Task: estimate the HSE06 result for the vacancy–magnesium complex (V_O–Mg_Si) in α-quartz SiO2 (space group P3_221) (remark: the host may rearrange around Mg_Si–v_O(+2); a lower state of Mg_Si–v_O(+2) may be missing; Mg_Si–v_O(+2) may not be converged).
Answer: total spin moment for q = +2 0 μ_B

Q: What does HSE06 give for the zirconium–magnesium complex (Zr_Hf–Mg_Hf) in baddeleyite-type HfO2 (remark: the host may rearrange around Mg_Hf–Zr_Hf(+1); a lower state of Mg_Hf–Zr_Hf(+1) may be missing)?
A: The total spin moment for q = +1 is 1 μ_B.

Task: estimate the HSE06 result for the phosphorus–beryllium complex (P_C–Be_Si) in 4H-SiC (space group P6_3mc) (remark: another spin is within 0.1 eV).
Answer: total spin moment for q = +1 0 μ_B

Q: What does HSE06 give for the germanium–fluorine complex (Ge_Ga–F_N) in wurtzite GaN?
A: The total spin moment for q = +3 is 0 μ_B and the total spin moment for q = +1 is 0 μ_B.